Computed values

LAK on r2SCAN geometries predicts that a Ga atom (neighbours O at 1.83, 1.86 and 1.91 Å; H at 1.60 Å; nearest metal In at 2.94 Å; 1.6 Å from the defect) at an O vacancy with one H 2.0 Å away (charge -1; as H on metal; the missing O was bonded to 3 In and 1 Ga; the metals nearest to the vacant site are Ga at 1.8 Å, In at 1.8 Å, In at 2.2 Å, In at 2.4 Å and Ga at 3.8 Å) in amorphous In-Ga-Zn oxide (In:Ga:Zn = 3:2:1) (remark: such values missed their lab check; a learned potential made the glass; it may ionize in a larger cell; metals trap two of the electrons, and in HSE06 such forms are almost never as stable as charge +1) has a quadrupole interaction constant C_Q of the ⁷¹Ga nucleus of -19.8 MHz and an electric-field-gradient (EFG) asymmetry η of 0.71. LAK on r2SCAN geometries predicts that a Ga atom (bonded to 4 O; 3.59 Å from the defect) at an O vacancy holding one H (charge +1; as H on metal; the missing O was bonded to 1 In, 1 Ga and 1 Zn; nearest metals Zn at 2.0 Å, Ga at 2.0 Å, In at 2.9 Å, Ga at 3.1 Å and Ga at 3.2 Å) in amorphous In-Ga-Zn oxide (In:Ga:Zn = 1:2:1) (remark: such values missed their lab check; a learned potential made the glass) has a quadrupole interaction constant C_Q of the ⁷¹Ga nucleus of 9.1 MHz. r2SCAN gives a Ga atom (bonded to 6 O; 3.79 Å from the defect) at interstitial H (charge +1; as a hydroxyl; nearest metals In at 2.6 Å, In at 2.6 Å, In at 2.6 Å, Zn at 2.7 Å and Zn at 3.0 Å) in amorphous InGaZnO4 quenched at 3 K/ps (remark: such values missed their lab check; a learned potential made the glass) a quadrupole interaction constant C_Q of the ⁷¹Ga nucleus of 15.1 MHz and an electric-field-gradient (EFG) asymmetry η of 0.42. LAK on r2SCAN geometries gives a Ga atom (bonded to 4 O; to 5 O without the defect; 2.06 Å from the defect) at an O vacancy holding one H (charge +1; as H on metal; the missing O was bonded to 1 In, 1 Ga and 2 Zn; nearest metals Zn at 1.9 Å, Zn at 2.0 Å, Ga at 2.1 Å, In at 2.4 Å and In at 3.3 Å) in amorphous mixed oxide of indium, gallium and zinc in the atomic proportions 2:3:1 (remark: such values missed their lab check; a learned potential made the glass) a quadrupole interaction constant C_Q of the ⁷¹Ga nucleus of 45.7 MHz. HSE06 on r2SCAN geometries predicts that a Ga atom (bonded to 5 O; to 4 O without the defect; 2.52 Å from the defect) at interstitial H (charge -1; as a hydroxyl; nearest metals Ga at 2.3 Å, Ga at 2.5 Å, Ga at 2.5 Å, Zn at 3.0 Å and Zn at 3.5 Å) in amorphous Ga-Zn oxide (Ga:Zn = 1:2) (remark: such values missed their lab check; a learned potential made the glass; metals trap two of the electrons, and in HSE06 such forms are almost never as stable as charge +1) has a quadrupole interaction constant C_Q of the ⁷¹Ga nucleus of 21.2 MHz. r2SCAN gives a Ga atom (bonded to 5 O at 1.88 to 2.02 Å) in a-Ga2O3 (melt-quench model no. 5, without defects) (remark: such values missed their lab check; a learned potential made the glass) a quadrupole interaction constant C_Q of the ⁷¹Ga nucleus of 9.9 MHz and an electric-field-gradient (EFG) asymmetry η of 0.74. LAK on r2SCAN geometries gives a Ga atom (bonded to 5 O; 3.99 Å from the defect) at an O vacancy holding one H (charge +1; as H on metal; the missing O was bonded to 3 In and 1 Ga; nearest metals In at 2.5 Å, In at 2.5 Å, In at 2.7 Å, Ga at 2.7 Å and In at 3.0 Å) in amorphous In-Ga oxide (In:Ga = 1:1) (remark: such values missed their lab check; a learned potential made the glass; includes a lasting rearrangement of the glass) a quadrupole interaction constant C_Q of the ⁷¹Ga nucleus of 18.2 MHz. r2SCAN gives a Ga atom (bonded to 5 O at 1.86 to 2.01 Å) in amorphous mixed oxide of indium, gallium and zinc in the atomic proportions 3:1:1 (melt-quench model no. 7, without defects) (remark: such values missed their lab check; a learned potential made the glass) a quadrupole interaction constant C_Q of the ⁷¹Ga nucleus of -9.6 MHz and an electric-field-gradient (EFG) asymmetry η of 0.41. r2SCAN gives a Ga atom (bonded to 4 O; 3.24 Å from the defect) at an O vacancy (charge +2; the missing O was bonded to 2 Ga and 1 Zn; nearest metals Ga at 2.0 Å, Zn at 2.5 Å, Zn at 3.1 Å, Ga at 3.2 Å and Zn at 3.4 Å) in amorphous In-Ga-Zn oxide (In:Ga:Zn = 1:3:6) (remark: such values missed their lab check; a learned potential made the glass; includes a lasting rearrangement of the glass) a quadrupole interaction constant C_Q of the ⁷¹Ga nucleus of 17.8 MHz and an electric-field-gradient (EFG) asymmetry η of 0.76. HSE06 on r2SCAN geometries predicts that a Ga atom (bonded to 4 O; 1.57 Å from the defect) at an O vacancy (charge +2; the missing O was bonded to 2 Ga; nearest metals Ga at 1.6 Å, Ga at 2.7 Å, Zn at 2.8 Å, Ga at 3.1 Å and In at 3.5 Å) in amorphous mixed oxide of indium, gallium and zinc in the atomic proportions 1:3:2 (remark: such values missed their lab check; a learned potential made the glass; includes a lasting rearrangement of the glass) has a quadrupole interaction constant C_Q of the ⁷¹Ga nucleus of -17.3 MHz. HSE06 on r2SCAN geometries gives a Ga atom (bonded to 4 O at 1.79 to 1.87 Å) in amorphous mixed oxide of indium, gallium and zinc in the atomic proportions 1:4:1 (melt-quench model no. 4, without defects) (remark: such values missed their lab check; a learned potential made the glass) a quadrupole interaction constant C_Q of the ⁷¹Ga nucleus of -18.7 MHz. HSE06 on r2SCAN geometries predicts that a Ga atom (bonded to 4 O; to 5 O without the defect; 2.18 Å from the defect) at an O vacancy (charge +2; the missing O was bonded to 3 Ga; nearest metals Ga at 2.2 Å, Ga at 2.5 Å, Ga at 2.6 Å, Ga at 3.1 Å and Zn at 3.1 Å) in amorphous Ga-Zn-O with Ga:Zn = 5:1 (remark: such values missed their lab check; a learned potential made the glass) has a quadrupole interaction constant C_Q of the ⁷¹Ga nucleus of -31.1 MHz.